DFT results

r2SCAN+D4 gives the (100) surface of Cs2CuAuI6 [I4/mmm] (4.0 Å film) an ionization potential (IP) of 5.10 eV.
LDA gives the (10$\bar{1}$0) surface plane of trigonal Ga$_3$As$_2$Sb [P31m] (18.5-Å-thick slab) an ionization potential (IP) of 4.81 eV.
r²SCAN gives the (100) surface plane of tetragonal MgSeO$_4$ [I$\bar{4}$] (10.8-Å-thick slab) an ionization potential (IP) of 8.85 eV.
LDA predicts that the (010) surface plane of monoclinic PbSnSTe [P2$_1$/m] (8.6-Å-thick slab) has an ionization potential (IP) of 4.81 eV.